First-principles data

Task: estimate the HSE result for the (001) face of tetragonal ZrFe4Si2 in P42/mnm (slab thickness = 5.5 Å).
Answer: density of electronic states g(E) within roughly 0.2 eV on either side of the Fermi level 0.337 states/eV per atom, spin polarization near E_F -10.69 % and highest spin moment of any atom 3.096 μB

Task: estimate the WC result for rhombohedral Ti2CuAl4 in R3m.
Answer: density of electronic states g(E) within roughly 0.2 eV on either side of the Fermi level 0.782 states/eV per atom

Q: What does GGA-PBEsol give for the (11-20) face of rhombohedral Ti2InN in R-3m (slab thickness = 7.7 Å)?
A: The density of electronic states g(E) within roughly 0.2 eV on either side of the Fermi level is 0.633 states/eV per atom.

Q: What does r2SCAN+D3(BJ)-ATM give for hexagonal RhZn2Al6 in P-62m?
A: The density of electronic states g(E) within roughly 0.2 eV on either side of the Fermi level is 0.293 states/eV per atom.

Q: What does optPBE-vdW give for monoclinic Sr4Cu2Al3 in C2/m?
A: The density of electronic states g(E) within roughly 0.2 eV on either side of the Fermi level is 0.655 states/eV per atom.

Q: What does GGA-PBEsol give for the (100) surface of BaPdP in I41md (4.4 Å film) (remark: doubtful)?
A: The density of electronic states g(E) within roughly 0.2 eV on either side of the Fermi level is 0.483 states/eV per atom.

Task: estimate the HSE result for the (0001) face of rhombohedral Ti3W4 in R-3m (slab thickness = 6.3 Å).
Answer: density of electronic states g(E) within roughly 0.2 eV on either side of the Fermi level 0.932 states/eV per atom

Task: estimate the r2SCAN+rVV10 result for the (10-11) face of rhombohedral Ni6Zn8Ga in R-3 (slab thickness = 11.1 Å).
Answer: density of electronic states g(E) within roughly 0.2 eV on either side of the Fermi level 0.503 states/eV per atom

Task: estimate the r²SCAN result for a (10-10) film of Sc3RhAl3Sn2 (about 12 Å thick (on the ordered crystal's own axes), with Zr for the outermost Sc) (remark: doubtful).
Answer: density of electronic states g(E) within roughly 0.2 eV on either side of the Fermi level 0.292 states/eV per atom

Task: estimate the r²SCAN result for monoclinic Co2Pt4Ni3 in C2/m.
Answer: density of electronic states g(E) within roughly 0.2 eV on either side of the Fermi level 0.759 states/eV per atom, spin polarization near E_F -60.20 % and highest spin moment of any atom 2.154 μB

Task: estimate the DFT-LDA result for the (11-20) face of rhombohedral SrNiGe2 in R-3m (slab thickness = 8.0 Å).
Answer: density of electronic states g(E) within roughly 0.2 eV on either side of the Fermi level 0.598 states/eV per atom

Task: estimate the optB88-vdW result for a (001) film of YZn3 (approximately 10 Å thick, with Hg on the outermost Zn sites).
Answer: density of electronic states g(E) within roughly 0.2 eV on either side of the Fermi level 0.579 states/eV per atom

Task: estimate the BLYP result for tetragonal Rh8Cu in I4/mmm.
Answer: density of electronic states g(E) within roughly 0.2 eV on either side of the Fermi level 1.715 states/eV per atom

Q: What does r²SCAN give for the (110) face of tetragonal TaPt8 in I4/mmm (slab thickness = 11.8 Å)?
A: The density of electronic states g(E) within roughly 0.2 eV on either side of the Fermi level is 0.943 states/eV per atom.

Q: What does GGA-PBEsol give for a (001) film of FeAs (about 9 Å thick, with Bi for the outermost As)?
A: The density of electronic states g(E) within roughly 0.2 eV on either side of the Fermi level is 0.801 states/eV per atom, the spin polarization near E_F is -41.97 % and the highest spin moment of any atom is 2.014 μB.

Q: What does r²SCAN give for a (010) film of ScAu5 (approximately 8 Å thick, with Ni on the outermost Au sites)?
A: The density of electronic states g(E) within roughly 0.2 eV on either side of the Fermi level is 0.681 states/eV per atom, the spin polarization near E_F is -23.08 % and the highest spin moment of any atom is 0.758 μB.